1. Ir$_{3}$Si$_{2}$ (P$\bar{3}$m1, trigonal): DFT-LDA ΔE$_{f}$ -0.64 eV atom⁻¹
2. InGa6P4Sb3 (Cm), +1% uniaxial strain along [010]: r2SCAN meta-GGA unit-cell edge length a 13.65 Å, unit-cell edge length b 4.132 Å, unit cell dimension c 12.20 Å, mass density 4.956 g cm⁻³, average nearest-neighbour interatomic distance 2.437 Å, smallest first-neighbour distance of phosphorus 2.352 Å
3. BaZrN$_{2}$ (P4/nmm, tetragonal): DFT (PBEsol) m$_{h}$* (harmonic average over directions) 0.456 m₀
4. TaNbCN (R$\bar{3}$m, rhombohedral), +1.2% [0001] uniaxial strain: r2SCAN meta-GGA average volume per atom 11.1 Å3/atom